Q: What does DD-PBE0 on HSE06 geometries give for a carbon-on-nitrogen substitution next to a gallium-on-aluminum substitution (C_N–Ga_Al) in 2H-aluminum nitride (charge 0, spin 1/2, about C1 symmetry, nucleus: Al with 3 N at 1.87 to 1.89 Å and 1 C at 2.04 Å, 2.04 Å from the atom with the most spin)?
A: The quadrupole coupling constant CQ(²⁷Al) is 10.4 MHz and the net unpaired spin inside the atomic Voronoi polyhedron is 0.088 electrons.

Task: estimate the HSE06 hybrid DFT result for Hf on Al's site next to N on O's site in theta-Al2O3 (space group C2/m) (charge -1, spin 1/2, on the Al site with 6 O at a mean 1.93 Å and the O site with 4 Al at a mean 1.93 Å, about Cs symmetry, nucleus: Al with 6 O at 1.83 to 2.02 Å, 4.44 Å from the atom with the most spin).
Answer: quadrupole coupling constant CQ(²⁷Al) -5.12 MHz, η 0.89, net unpaired spin inside the atomic Voronoi polyhedron 0.008 electrons, s contribution to the site's PAW-sphere spin magnetisation 0.004 electrons, integrated p spin density inside the atomic PAW sphere 0.003 electrons and d contribution to the site's PAW-sphere spin magnetisation 0.001 electrons